{"formula": "post-reaction complex of the ligand exchange RuHCl3 + SiH4 → RuH2Cl2 + SiH3Cl in the gas phase", "case": "singlet state", "xc": "ωB97X-D3(BJ)", "separation of the silicon and chlorine atoms between which the reaction forms a bond [angstrom]": 2.02, "Si-Cl MBO (bond formed on reaction)": 1.25}